Computed values

Q: What does r²SCANh give for zircon-type yttrium orthoarsenate (on the r2SCAN structure)?
A: The calculated least direct gap is 5.83 eV.